First-principles data

According to HSE06 hybrid DFT, Mg2Zn3Se5 (space group I-4m2) has an average volume per atom of 24.4 A^3/atom.